DFT results

Crystal & Space group & Functional & Remark & Frequency of the lowest Γ-point optical mode (negative values denote imaginary frequencies) [cm⁻¹] \\
\hline
BeZn$_{3}$STe$_{3}$ & No. 160 & DFT-HSE06 & - & 64.91 \\
cubic calcium zirconate & - & optB88-vdW & doubtful: the result may have an error that comes from the set-up or the analysis & -134.1 \\